First-principles data

At the DFT-PBEsol level, ZrTi2Cu (P4/mmm) shows a resistivity ρ at 300 K of 58.8 μΩ cm.